rhombohedral Y<sub>3</sub>O<sub>3</sub>SCl in R-3m, rhombohedral by r²SCAN → mass per unit volume 4.47 g/cc, energy relative to competing phases 0 meV per atom, E<sub>coh</sub> per atom 6.63 eV/atom
trigonal ZrNi<sub>2</sub>P<sub>2</sub> in P-3m1, trigonal by r²SCAN (remark: the magnetic order is undecided) → net spin moment 0.06 μB per atom
orthorhombic IrBe (010) in Cmcm, orthorhombic by PBE → surface energy γ 2.18 J m-2
silicon (111) functionalized with a 2:1 mixed monolayer of chlorine and CN by VASP (HSE06) → IE 7.32 eV, electron affinity energy 6.15 eV
10 µm of 3C-C, doped to 2e15 cm⁻³ by PBE bands corrected to HSE06 with PBE electron-phonon scattering, in energy-diffusion and device equations → V<sub>BD</sub> 2140 V
Al2O3: the α-Al2O3(0001) surface with 1 Cl, 1 F and 2 H added, and 1 O removed, structure 382138 by r²SCAN → energy relative to the starting structure -0.26 eV
orthorhombic LaThN<sub>2</sub> (102) in Pmmn, orthorhombic by r²SCAN → WF 1.81 eV
ZrGaSi2 in Cmcm, no spin by r²SCAN → cell volume per atom 18.1 Å^3/atom
beryllium-doped GaAs with a dopant concentration of 10^20.55 cm⁻³, annealed at 550 °C after growth at 950 °C, an anion share of 0.4 and a hydrogen partial pressure of 10^−1 bar by VASP (PBEsol with hybrid band edges) → log10 of the free hole concentration p in cm⁻³ 20.19, E<sub>A</sub> − E<sub>V</sub> 0.0202 eV, supersaturation Δμ 0.103 eV
ThSnF6 in P21/m by HSE06 → computed energy band gap 5.86 eV
doped InP (1.5e16 cm⁻³, 1.3 µm thick) by PBE phonon scattering with HSE06-matched bands in an energy-diffusion equation → v<sub>drift</sub> of electrons at breakdown 0.551 10⁷ cm/s
MnGa4 in Im-3m, (110) surface by r²SCAN → WF 3.90 eV
Al-doped 3C-SiC (10^18.3 cm⁻³) grown at 1200 °C with an anion share of 0.9 by VASP (PBEsol with hybrid band edges) → log10 of the free hole concentration p in cm⁻³ 18.18, E<sub>A</sub> − E<sub>V</sub> 0.0839 eV, common logarithm of the compensating charge per cubic centimetre 14.58, supersaturation Δμ -0.0872 eV
rutile iron dioxide (110) by the study of adsorption in HSE06 (starting from r2SCAN's structures) → adsorption energy E<sub>ads</sub> of H<sub>2</sub>O calculated with the HSE06 hybrid functional -0.65 eV
hexagonal TbTh<sub>2</sub>Al<sub>6</sub> in P6/mmm, hexagonal by r²SCAN → cell volume per atom 22.9 Å^3/atom
matlockite (PbClF) in P4/nmm by r²SCAN → mass per unit volume 7.09 g/cc, energy relative to competing phases -42 meV per atom, E<sub>coh</sub> per atom 3.68 eV/atom [experimental value: density = 7.12 g/cm³ (matlockite, specific gravity)]
rhombohedral LiHf(CN<sub>2</sub>)N in R-3m, rhombohedral by r²SCAN → E<sub>f</sub> -1.07 eV/atom
ZIF built from Be nodes and linkers having F in position 2 and Cl in positions 4 and 5 by our DFT code (PBE-D4) → refractive index (RI) 1.501, static relative permittivity 2.51, largest pore cavity diameter d<sub>LCD</sub> 7.38 Å
cubic KNaSiH<sub>6</sub> in F-43m, cubic by r²SCAN → mass per unit volume 1.54 g/cc, energy relative to competing phases 15 meV per atom, E<sub>coh</sub> per atom 2.47 eV/atom
monoclinic SrMo<sub>2</sub>N<sub>3</sub> in C2/m, monoclinic by r2SCAN+rVV10 → net spin moment 0.00 μB per atom
orthorhombic LiBa<sub>2</sub>CaBiI<sub>4</sub> in Cmc2<sub>1</sub>, orthorhombic by r²SCAN → net spin moment 0.00 μB per atom
double perovskite Ca<sub>2</sub>ZnTeO<sub>6</sub> by r²SCAN → cell volume per atom 11.8 Å^3/atom
F/Cl-terminated Si(111) (F:Cl = 2:1, ε = +1.2%) by VASP (PBE) → energy change upon grafting -0.768 eV per site, IE 6.21 eV, electron affinity energy 5.71 eV
orthorhombic Ba<sub>2</sub>PtAg (001) in Amm2, orthorhombic by RPBE → ΔE_O (RPBE) -0.74 eV